First-principles data

the aluminum selenide AlSe (space group #166) was studied in hybrid DFT (HSE06), where its calculated smallest direct band-gap energy E_g,dir equals 2.71 eV and its calculated SOC-corrected band gap equals 1.71 eV. Within r2SCAN+U, the calcium tin molybdenum oxide Ca16SnMo15O48 (space group #2) is found to have a formation energy from the elements of -2.63 eV/atom.